Simulation summary

amorphous hydrogenated silicon with 10 at.% hydrogen content (simulated as H12Si108), reaction Si-H + HF → Si-F + H2 of one molecule with one Si-H bond, at one 1.49 Å bond picked for a low transition state, with the attacked Si bonded to H at 1.49, H at 1.49, Si at 2.30 and Si at 2.30 Å, and the leaving H to Si at 1.49 Å, the 2nd of 2 such by r2SCAN+rVV10 (remark: this method missed its lab check on reaction energies; a learned potential made the glass; some cells of the glass have a lower form) -> reaction energy (relative to the gas-phase molecule and pristine glass, by-product in the gas phase, negative if exothermic) -1.03 eV
anatase TiO2 [I41/amd], Al on Ti's site, charge +1, spin 1, about Cs symmetry, nucleus: O with 3 Ti at 1.91 to 2.00 Å, 2.73 Å from the atom with the most spin, mean of 2 alike by HSE06 (remark: a lower, rearranged state exists) -> isotropic ¹⁷O hyperfine constant A_iso -4.06 MHz, ¹⁷O axial hyperfine parameter b with A∥ = a + 2b -2.99 MHz, atomic spin population (Voronoi partitioning) 0.033 electrons, net s-electron spin within the atom's projector augmented-wave sphere 0.001 electrons, l = 1 component of the spin population in the atom's PAW sphere 0.030 electrons